Computed values

Calculations on a sheet of Nb1 Re1 S6 W1 (-1% uniaxial strain in its plane, at right angles to a shortest lattice vector) with DFT (PBE) yield an elastic strain energy of 1.241 meV atom⁻¹ and a σ2D (uniaxial, tensile positive) of -1.316 N/m.
Calculations on LiAg3O2 in Ibam (+2.25% biaxial strain in the (001) plane) with PET-OMAD-S (machine-learned potential) yield an elastic strain energy of 5.446 meV atom⁻¹ and a mean biaxial stress (tension positive) of 2.781 GPa.
Calculations on Mg1 Te3 in P-42_1m (-3% biaxial strain in the (001) plane, other dimensions held) with PET-MAD-S 1.6 (machine-learned potential) yield an elastic strain energy of 21.73 meV atom⁻¹ and a mean biaxial stress (tension positive) of -3.588 GPa.
With MACE-MPA-0 (machine-learned potential), we obtain for Al1 Ga2 In1 O6 in R3 (-3% biaxial strain in the (0001) plane) an elastic strain energy of 24.86 meV atom⁻¹ and a mean biaxial stress (tension positive) of -13.31 GPa.
With PBE+D3(BJ), we obtain for wurtzite ZnTe (+2.4% biaxial strain in the (0001) plane, other dimensions held) an elastic strain energy of 10.36 meV atom⁻¹ and a mean biaxial stress (tension positive) of 2.586 GPa.
Calculations on Al2 As3 Ga1 in Imm2 (+2% biaxial strain in the (001) plane) with PET-MAD-S 1.6 (machine-learned potential) yield an elastic strain energy of 5.789 meV atom⁻¹ and a mean biaxial stress (tension positive) of 1.996 GPa.
Calculations on C5 Ge1 Si4 in I-4m2 (+2.4% uniaxial strain along [110]) with WC (remark: doubtful: it includes the strain energy of another functional's geometry) yield an elastic strain energy of 5.069 meV atom⁻¹.
Calculations on PbSn4Se5 in I4/mmm (+2.25% uniaxial strain along [100]) with SCAN yield an elastic strain energy of 2.038 meV atom⁻¹ and a σ_uniaxial (tensile > 0) of 1.113 GPa.
Calculations on Mg3 O5 Zn2 in C2/m (-0.8% biaxial strain in the (001) plane) with DFT (PBE) yield an elastic strain energy of 1.279 meV atom⁻¹ and a mean biaxial stress (tension positive) of -2.406 GPa.
With Stillinger-Weber (force field), we obtain for Cd1 S1 Se1 Zn1 in R3m (-1% biaxial strain in the (0001) plane) an elastic strain energy of 1.974 meV atom⁻¹ and a mean biaxial stress (tension positive) of -1.353 GPa.
With DFT (PBEsol), we obtain for Al2 As6 Ga3 In1 in P3m1 (+1% biaxial strain in the (11-20) plane) an elastic strain energy of 1.954 meV atom⁻¹ and a mean biaxial stress (tension positive) of 1.388 GPa.
Calculations on a sheet of In1 Sb1 Te3 (+1% uniaxial strain along a shortest lattice vector) with DFT (PBE) yield an elastic strain energy of 0.046 meV atom⁻¹ and a σ2D (uniaxial, tensile positive) of 0.174 N/m.